Calculated properties

## B2 HfPt (Pm-3m)
DFT-PBE results
density: 16.73 g cm⁻³
cohesive energy (E<sub>coh</sub>): 6.92 eV/atom
total DOS at the Fermi energy: 0.78 per eV per atom

## CsK2Cd3P3 (P-62m)
DFT-r2SCAN results
density: 3.95 g cm⁻³
decomposition energy (negative if stable): 30 meV/atom
cohesive energy (E<sub>coh</sub>): 2.20 eV/atom

## arsenopyrite-type RuSbTe (P2<sub>1</sub>/c, monoclinic)
DFT-r2SCAN results
density: 8.70 g cm⁻³
cohesive energy (E<sub>coh</sub>): 4.06 eV/atom
experiment: density = 8.87 g/cm³ (arsenopyrite type, 298 K, X-ray density)

## ThRhH<sub>5</sub> (Pmc2<sub>1</sub>, orthorhombic)
DFT-r2SCAN results
density: 8.55 g cm⁻³
decomposition energy (negative if stable): 58 meV/atom
cohesive energy (E<sub>coh</sub>): 3.69 eV/atom

## CaIr<sub>4</sub>CdB<sub>4</sub> (F222, orthorhombic)
DFT-r2SCAN results
density: 11.18 g cm⁻³
cohesive energy (E<sub>coh</sub>): 6.17 eV/atom
total DOS at the Fermi energy: 0.12 per eV per atom

## KNi4O8 (P2/m)
r2SCAN+U results
density: 3.78 g cm⁻³
decomposition energy (negative if stable): 28 meV/atom
total DOS at the Fermi energy: 0.06 per eV per atom

## gallium iron oxide (FeGaO<sub>3</sub>) (R3m, rhombohedral)
r2SCAN+U results
density: 5.49 g cm⁻³
experiment: FeGaO3 (orthorhombic, Pna21): density = 5.53 g/cm³ (single crystal, X-ray density, Ga(2-x)Fe(x)O3 with x near 1, X-ray diffraction)

## LiV<sub>2</sub>O<sub>4</sub> (C2/m, monoclinic)
r2SCAN+U results
density: 3.90 g cm⁻³
decomposition energy (negative if stable): 87 meV/atom

## La<sub>2</sub>RuI<sub>2</sub> (P-3m1, trigonal)
r2SCAN+rVV10 results
density: 6.09 g cm⁻³
decomposition energy (negative if stable): 190 meV/atom
cohesive energy (E<sub>coh</sub>): 4.61 eV/atom

## WMnO4 (P2/c)
r2SCAN+rVV10 results
density: 7.44 g cm⁻³
decomposition energy (negative if stable): -101 meV/atom
cohesive energy (E<sub>coh</sub>): 6.22 eV/atom
experiment: density = 7.12 g/cm³ (huebnerite, specific gravity)

## K2NaAlP2 (Ibam)
DFT-r2SCAN results
density: 2.09 g cm⁻³
decomposition energy (negative if stable): -62 meV/atom
cohesive energy (E<sub>coh</sub>): 2.90 eV/atom
experiment: K2NaAlP2 (phase not stated): density = 2.1 g/cm³ (orthorhombic, X-ray density)

## WNBr<sub>3</sub> (Pmc2<sub>1</sub>, orthorhombic)
r2SCAN+rVV10 results
density: 4.99 g cm⁻³
cohesive energy (E<sub>coh</sub>): 4.07 eV/atom

## Li4PdCdGe2 (P-4m2, No. 115)
DFT-r2SCAN results
density: 5.40 g cm⁻³
decomposition energy (negative if stable): -2 meV/atom
cohesive energy (E<sub>coh</sub>): 2.85 eV/atom
total DOS at the Fermi energy: 0.25 per eV per atom

## CsRbO (F-43m, cubic)
r2SCAN+rVV10 results
density: 4.74 g cm⁻³
decomposition energy (negative if stable): 37 meV/atom
cohesive energy (E<sub>coh</sub>): 2.61 eV/atom

## lithium orthomolybdate (Li<sub>2</sub>MoO<sub>4</sub>) (Fd-3m, cubic)
DFT-r2SCAN results
density: 3.88 g cm⁻³
decomposition energy (negative if stable): 15 meV/atom
cohesive energy (E<sub>coh</sub>): 5.19 eV/atom
experiment: Li2MoO4 (R-3): density = 3.03 g/cm³ (single crystal)

## Hf3Te2 (I4/mmm)
r2SCAN+D4 results
density: 10.43 g cm⁻³
decomposition energy (negative if stable): -35 meV/atom
total DOS at the Fermi energy: 0.37 per eV per atom

## La<sub>2</sub>TiO<sub>4</sub> (I4/mmm, tetragonal)
DFT-r2SCAN results
density: 6.66 g cm⁻³
decomposition energy (negative if stable): 99 meV/atom
cohesive energy (E<sub>coh</sub>): 6.76 eV/atom
total DOS at the Fermi energy: 0.30 per eV per atom

## MnOsSi<sub>2</sub> (Fm-3m, cubic)
DFT-r2SCAN results
density: 10.62 g cm⁻³
decomposition energy (negative if stable): 191 meV/atom
cohesive energy (E<sub>coh</sub>): 5.40 eV/atom
total DOS at the Fermi energy: 0.55 per eV per atom

## CoPt2O6 (P42/mnm)
r2SCAN+U results
density: 9.53 g cm⁻³
decomposition energy (negative if stable): -1 meV/atom
total DOS at the Fermi energy: 0.24 per eV per atom

## Ta<sub>2</sub>Co<sub>2</sub>NiSi (Cmcm, orthorhombic)
DFT-r2SCAN results
density: 12.47 g cm⁻³
decomposition energy (negative if stable): 27 meV/atom
cohesive energy (E<sub>coh</sub>): 6.21 eV/atom
total DOS at the Fermi energy: 0.78 per eV per atom

## LiCoGa<sub>2</sub> (Fm-3m, cubic)
DFT-PBE results
density: 6.72 g cm⁻³
cohesive energy (E<sub>coh</sub>): 3.26 eV/atom
total DOS at the Fermi energy: 0.54 per eV per atom

## Na<sub>2</sub>CrO<sub>2</sub> (P2<sub>1</sub>/m, monoclinic)
DFT-r2SCAN results
density: 3.17 g cm⁻³
decomposition energy (negative if stable): 122 meV/atom
cohesive energy (E<sub>coh</sub>): 3.97 eV/atom
total DOS at the Fermi energy: 0.09 per eV per atom

## CaPd<sub>2</sub>As<sub>2</sub> (I4/mmm, tetragonal)
r2SCAN+rVV10 results
density: 7.16 g cm⁻³
decomposition energy (negative if stable): 14 meV/atom
cohesive energy (E<sub>coh</sub>): 4.25 eV/atom
total DOS at the Fermi energy: 0.35 per eV per atom

## KOs<sub>2</sub>P<sub>2</sub> (I4/mmm, tetragonal)
r2SCAN+rVV10 results
density: 8.08 g cm⁻³
decomposition energy (negative if stable): 7 meV/atom
cohesive energy (E<sub>coh</sub>): 5.46 eV/atom
total DOS at the Fermi energy: 0.40 per eV per atom